Calculated properties

1. hexagonal Nb$_6$CN$_5$ (P-6m2): PET-OMat-S (machine-learned potential) bulk modulus K 305 GPa
2. rhombohedral LaCl$_2$I (R-3m): vdW-DF-cx mean atomic volume 30.3 Å³ per atom
3. orthorhombic BaCu$_4$As$_2$ (Cmmm), +2.4% (100) biaxial strain, out-of-plane dimension fixed: PET-OMAD-S (machine-learned potential) (remark: without LO-TO splitting) highest-frequency Γ mode without LO–TO splitting 250 cm-1
4. tetragonal LaPtAl$_3$ (I4mm): HSE06 hybrid DFT wavenumber of the lowest-lying optical phonon at the Brillouin zone centre (negative if imaginary) 81.72 cm-1
5. orthorhombic MoAlO$_4$ (Cmmm): DFT (PBEsol) polycrystalline P-wave velocity 9.021 km s⁻¹, transverse acoustic velocity v$_T$ in polycrystalline form 5.128 km s⁻¹, elastic Debye temperature θ$_D$ 792.0 K
6. Hf2Nb2CN3 (P-3m1): r2SCAN meta-GGA mean atomic volume 11.3 Å³ per atom
7. TiTaHfAl5 (P4/mmm): HSE06 hybrid DFT (remark: without LO-TO splitting) highest-frequency Γ mode without LO–TO splitting 313 cm-1
8. hexagonal Mg$_2$NiSi (P6$_3$/mmc): DFT (PBEsol) bulk modulus K 84 GPa